Within DFT-r2SCAN, a neutral germanium vacancy in Ti₃Ge [Pm3̄n] (32-atom cell, Ge-rich) is found to have a defect formation energy of 4.52 eV.
A neutral titanium-on-germanium antisite in VTi₂Ge₂ [P4/mbm] (30-atom cell, from the pure elements) was studied in MS0 (remark: doubtful: it includes the strain energy of another functional's geometry), where its defect formation energy equals 3.10 eV.